formula, space group, case, method, remark, result
AgSnSb, F-43m, -, TASK, -, theoretical bandgap energy 0.00 eV
YCu₄AlGa, "I4̄m2, tetragonal", -, r2SCAN, -, mean atomic volume 14.7 Å^3/atom
MgSe, "I4̄3m, cubic", -, PBEsol, -, mean atomic volume 33.0 Å^3/atom
Ru₂RhPt, "P4mm, tetragonal", "neutral Pt antisite on the Rh site, 32 atoms per supercell, pure elements as reference", PET-OMAD-S (machine-learned potential), -, energy of formation -0.11 eV
NiAgCu2, R3m, "(11-20) surface, 3.9 Å film", PBEsol, -, surface energy σ 1.69 J/m²
Ta₄CoP, "P4/mcc, tetragonal", "(101)-oriented surface, 5.7-Å-thick slab", r2SCAN, -, mean density of states in a window of roughly ±0.2 eV centred on E_F 0.794 states/eV per atom
ordered PbSnTe₁.₂₅Se₀.₇₅, "Cm, monoclinic", -, r²SCAN+rVV10, -, harmonic average of the effective mass of holes over crystal directions 0.228 m₀
LiZrMn2Se6, P-3m1, -, HSE12s, -, largest atomic spin magnetic moment 4.251 μB
HfZrMoZn, "P4mm, tetragonal", -, PBEsol, without LO-TO splitting, ω_max(Γ) 216 cm^-1
TiP₂O₆F₂, "P3̄, trigonal", -, HSE06+D3(BJ), -, theoretical widest DOS gap near the Fermi level E_F 4.958 eV; theoretical ε(lowest unoccupied) − ε(highest occupied) 4.958 eV
Ca₂La₃Ir₂, "C2/m, monoclinic", -, SevenNet-0 (machine-learned potential), -, lowest Γ-point phonon frequency excluding acoustic modes (imaginary reported as negative) 45.59 cm^-1
FeGe2, I4/mcm, "In substituting for Ge, 1 in 16", PBEsol+DMFT, -, max. long-lived d moment (PM state) 1.030 μB; maximum instantaneous local moment of a d shell 1.946 μB
Ta₃WC₄, "C2/m, monoclinic", -, r2SCAN, -, mean density of states in a window of roughly ±0.4 eV centred on E_F 0.336 states/eV per atom
Ti₃Co₂Si₃, "Cmcm, orthorhombic", -, r2SCAN, -, E_f -0.75 eV atom⁻¹
ordered ZrW₀.₅Mo₁.₅, "R3̄m, rhombohedral", "neutral Zr vacancy, 24 atoms per supercell, pure elements as reference", vdW-DF3-opt1, doubtful: it includes the strain energy of another functional's geometry, energy of formation 5.75 eV
MgC₂, -, "slab cut parallel to the (110) plane, about 14 Å thick, with germanium in place of the outermost carbon", LDA, -, theoretical lowest direct bandgap 1.764 eV